Within HSE06 with spin–orbit coupling, conduction electrons in cubic Ca6Ge2O (space group No. 225) is found to have a 900 K Seebeck coefficient when doped to 1e+18 carriers per cubic centimeter of -398 uV/K, a 900 K Seebeck coefficient when doped to 1e+19 carriers per cubic centimeter of -332 uV/K, a 900 K Seebeck coefficient when doped to 1e+20 carriers per cubic centimeter of -163 uV/K and a 900 K Seebeck coefficient when doped to 1e+21 carriers per cubic centimeter of -102 uV/K. Within r²SCAN and r²SCAN+rVV10, tetragonal cesium tetrachloroplatinate (Cs2PtCl4) (space group No. 123) is found to have an optical dielectric constant of 2.63, an ionic contribution to the dielectric constant of 1.84, a refractive index of 1.62, a birefringence magnitude of 0.092, a normal-incidence reflectance below the band gap of 0.056 and an electronic polarisability of 20.9 Å³ per formula unit. Within r²SCAN+rVV10, CsPrS2 (space group R-3m) is found to have a square root of the c-axis mean-square displacement (MSD) of Cs at 298 K of 0.115 Å, a √⟨u_⊥c²⟩ of Cs at 298 K of 0.140 Å, a square root of the c-axis mean-square displacement (MSD) of Pr at 298 K of 0.100 Å, a √⟨u_⊥c²⟩ of Pr at 298 K of 0.086 Å, a square root of the c-axis mean-square displacement (MSD) of S at 298 K of 0.100 Å and a √⟨u_⊥c²⟩ of S at 298 K of 0.099 Å. Within DFT (r2SCAN), monoclinic NdTm3S6 (space group No. 11) is found to have a Fröhlich effective mass for holes of 0.83 m₀ and a Frohlich mass (electron) of 0.74 m₀. Within DFT (r2SCAN), monoclinic ytterbium oxyhydroxide (YbO(OH)) (space group No. 11) is found to have an atomic volume of 10.5 Å3/atom. Within DFT (r2SCAN), tetragonal copper manganese arsenide is found to have an atomic volume of 15.1 Å3/atom. Free holes in half-Heusler HfRhSb was studied in HSE06 with spin–orbit coupling, where its 900 K Seebeck coefficient when doped to 1e+18 carriers per cubic centimeter equals 677 uV/K, its 900 K Seebeck coefficient when doped to 1e+19 carriers per cubic centimeter equals 480 uV/K, its 900 K Seebeck coefficient when doped to 1e+20 carriers per cubic centimeter equals 285 uV/K and its 900 K Seebeck coefficient when doped to 1e+21 carriers per cubic centimeter equals 116 uV/K. monoclinic Be2Sn2AsP3 (space group No. 5) was studied in DFT (r2SCAN), where its isochoric specific heat capacity (298 K) equals 0.391 J/(g K).